CaBi2 (Cmcm, No. 63) was studied in r2SCAN+rVV10, where its shear modulus equals 21 GPa and its Young's modulus equals 55 GPa.